r²SCAN+rVV10 run on InMe3 adsorbed on fluorinated wurtzite ZnO(10-10), with 11.9 F per nm², undissociated, 0.75 molecules/nm² (remark: partly dissociated, with a bond stretched by over 18%; the surface is metastable, as it has a lower form; at best metastable, as a reacted form is lower in r2SCAN+rVV10; a bond of the surface opens) finished: substrate deformation energy E_def,sub = 1.75 eV, deformation energy of the adsorbate = 2.12 eV, adsorbate-surface interaction energy relative to the deformed fragments = -5.33 eV, non-local van der Waals contribution to the adsorption energy = -0.36 eV
HSE06 on r²SCAN geometries run on amorphous In-Ga-Zn oxide (In:Ga:Zn = 3:2:1), In atom (bonded to 5 O; 3.66 Å from the defect) at an O vacancy holding one H (charge -1; as H on metal; the missing O was bonded to 3 In and 1 Ga; nearest metals Ga at 1.6 Å, In at 1.7 Å, In at 2.3 Å, In at 2.5 Å and Ga at 3.7 Å) (remark: such values missed their lab check, which had only other elements; a learned potential made the glass; it may ionize in a larger cell; metals trap two of the electrons, and in HSE06 such forms are almost never as stable as charge +1) finished: indium-115 quadrupolar coupling C_Q = 241 MHz
optB88-vdW//rev-vdW-DF2 run on surface reaction BOC(CH3)(CHC(CH3)(O))(ads) → acac(ads) + B(ads) on Mo(321), acac: acetylacetonate (remark: not checked against measurements) finished: energy of reaction with all species adsorbed separately = -0.13 eV
transition-state theory on ωB97M-V//r²SCAN+rVV10 run on non-crystalline SiO2 with 4.1 surface OH groups per square nanometer, HfCl4 adsorbed on a full inhibitor layer of CF3COOH (bound by CF3COOH + OH* → C2O2F3* + H2O; 3.4 per nm²), 10 Pa gas pressure, 1.45 nm² cell (remark: not checked against measurements; one patch of a glass that a learned potential made; the slab has a lower form; with estimated vibrations) finished: log10(equilibrium coverage) of the molecularly adsorbed species at 250 °C, as a fraction of sites and with reactions neglected = -6.5